When Ba2Ge5N8 (Pmn21) is calculated with DFT (r2SCAN), the elastic constant C11 is 273 GPa, the elastic constant C12 is 65.3 GPa, the elastic constant C13 is 67.3 GPa, the elastic constant C22 is 215 GPa, the elastic constant C23 is 106 GPa and the elastic constant C33 is 236 GPa.
We ran DFT (r2SCAN) on orthorhombic Ca2Pt2Sn (Immm) and found that its elastic constant C11 is 172 GPa, its elastic constant C12 is 89.4 GPa, its elastic constant C13 is 54.1 GPa, its elastic constant C22 is 185 GPa, its elastic constant C23 is 35.5 GPa and its elastic constant C33 is 111 GPa.
When monoclinic La7NiRh4 (Cm) is calculated with DFT (r2SCAN), the elastic constant C11 is 85.5 GPa, the elastic constant C12 is 49.5 GPa, the elastic constant C13 is 38.7 GPa, the elastic constant C22 is 88.7 GPa, the elastic constant C23 is 39.4 GPa and the elastic constant C33 is 77.9 GPa.
We ran DFT (r2SCAN) on triclinic KSmHP3O10 (P-1) and found that its elastic constant C44 is 22.9 GPa, its elastic constant C55 is 26.0 GPa, its elastic constant C66 is 31.0 GPa, its elastic constant C14 is 5.1 GPa, its elastic constant C15 is -4.4 GPa and its elastic constant C16 is -5.1 GPa.
When orthorhombic MgRhP (Pnma) is calculated with DFT (r2SCAN), the elastic constant C11 is 244 GPa, the elastic constant C12 is 78.3 GPa, the elastic constant C13 is 88.3 GPa, the elastic constant C22 is 217 GPa, the elastic constant C23 is 141 GPa and the elastic constant C33 is 238 GPa.
When monoclinic Sr2CoF6 (P21/c) is calculated with r²SCAN+U, the elastic constant C11 is 39.2 GPa, the elastic constant C12 is 38.6 GPa, the elastic constant C13 is 28.9 GPa, the elastic constant C22 is 102 GPa, the elastic constant C23 is 49.0 GPa and the elastic constant C33 is 82.0 GPa.
When monoclinic FeOF (P21/c) is calculated with r²SCAN+U, the elastic constant C44 is 56.9 GPa, the elastic constant C55 is 41.1 GPa, the elastic constant C66 is 66.0 GPa, the elastic constant C15 is 8.9 GPa, the elastic constant C25 is 20.5 GPa and the elastic constant C35 is 34.4 GPa.
We ran DFT (r2SCAN) on triclinic Li8TaO6 (P-1) and found that its elastic constant C24 is -1.7 GPa, its elastic constant C25 is -19.4 GPa, its elastic constant C26 is -4.6 GPa, its elastic constant C34 is 2.6 GPa, its elastic constant C35 is -12.2 GPa and its elastic constant C36 is 3.4 GPa.
When monoclinic La2RuZn (P21/m) is calculated with DFT (r2SCAN) (remark: elastically unstable), the elastic constant C46 is -3.7 GPa.
We ran DFT (r2SCAN) on Sc5AsS5 (C2/m) and found that its elastic constant C44 is 45.2 GPa, its elastic constant C55 is 69.7 GPa, its elastic constant C66 is 46.4 GPa, its elastic constant C15 is -14.1 GPa, its elastic constant C25 is 1.6 GPa and its elastic constant C35 is 19.0 GPa.
We ran r²SCAN+U on triclinic CaLa2FeO6 (P-1) and found that its elastic constant C24 is 23.2 GPa, its elastic constant C25 is 6.6 GPa, its elastic constant C26 is -23.6 GPa, its elastic constant C34 is -21.9 GPa, its elastic constant C35 is -11.9 GPa and its elastic constant C36 is -2.1 GPa.
We ran r²SCAN+rVV10 on triclinic C8H20N2O4 (P-1) and found that its elastic constant C45 is -0.5 GPa, its elastic constant C46 is -0.8 GPa and its elastic constant C56 is 2.6 GPa.
We ran DFT (r2SCAN) on Li15Pd4 (I-43d) and found that its elastic constant C11 is 43.3 GPa, its elastic constant C12 is 23.8 GPa and its elastic constant C44 is 17.1 GPa.
We ran DFT (r2SCAN) on monoclinic Cu2In2TeS3 (C2) and found that its elastic constant C46 is 0.4 GPa.
When Sr2Ag2BiAs (P-6m2) is calculated with r²SCAN+rVV10, the elastic constant C11 is 112 GPa, the elastic constant C12 is 49.4 GPa, the elastic constant C13 is 22.0 GPa, the elastic constant C33 is 58.6 GPa and the elastic constant C44 is 25.5 GPa.
When orthorhombic HfBe (Cmcm) is calculated with DFT (r2SCAN), the elastic constant C44 is 105 GPa, the elastic constant C55 is 103 GPa and the elastic constant C66 is 76.2 GPa.
When K2B4O7 (P-1) is calculated with DFT (r2SCAN), the elastic constant C11 is 80.1 GPa, the elastic constant C12 is 43.4 GPa, the elastic constant C13 is 26.5 GPa, the elastic constant C22 is 64.4 GPa, the elastic constant C23 is 14.7 GPa and the elastic constant C33 is 127 GPa.
When hexagonal ZrBeSi (P63/mmc) is calculated with DFT (r2SCAN), the elastic constant C11 is 316 GPa, the elastic constant C12 is 67.9 GPa, the elastic constant C13 is 74.1 GPa, the elastic constant C33 is 244 GPa and the elastic constant C44 is 139 GPa.
When Na2Cd(SO4)2·4H2O (P21/c) is calculated with DFT (r2SCAN), the elastic constant C11 is 55.9 GPa, the elastic constant C12 is 27.1 GPa, the elastic constant C13 is 26.0 GPa, the elastic constant C22 is 51.3 GPa, the elastic constant C23 is 20.4 GPa and the elastic constant C33 is 69.7 GPa.
When triclinic C17H14CoN2O4 (P-1) is calculated with r²SCAN+rVV10, the elastic constant C44 is 9.3 GPa, the elastic constant C55 is 2.4 GPa, the elastic constant C66 is 3.3 GPa, the elastic constant C14 is -0.5 GPa, the elastic constant C15 is 1.9 GPa and the elastic constant C16 is 1.7 GPa.
We ran DFT (r2SCAN) on tetragonal Y2O2(SeO4) (I41/acd) and found that its elastic constant C11 is 209 GPa, its elastic constant C12 is 78.2 GPa, its elastic constant C13 is 81.4 GPa, its elastic constant C33 is 241 GPa, its elastic constant C44 is 47.2 GPa and its elastic constant C66 is 64.8 GPa.
We ran r²SCAN+rVV10 on monoclinic Ba6Pd2Au (C2/m) and found that its elastic constant C11 is 18.0 GPa, its elastic constant C12 is 10.8 GPa, its elastic constant C13 is 9.8 GPa, its elastic constant C22 is 27.3 GPa, its elastic constant C23 is 8.7 GPa and its elastic constant C33 is 22.2 GPa.
When tetragonal Sc5Pd4Au (P4/mmm) is calculated with DFT (r2SCAN), the elastic constant C11 is 168 GPa, the elastic constant C12 is 94.4 GPa, the elastic constant C13 is 99.9 GPa, the elastic constant C33 is 161 GPa, the elastic constant C44 is 42.7 GPa and the elastic constant C66 is 43.9 GPa.
We ran DFT (r2SCAN) on orthorhombic LaMnN2 (Pmmn) and found that its elastic constant C44 is 98.1 GPa, its elastic constant C55 is 69.0 GPa and its elastic constant C66 is 114 GPa.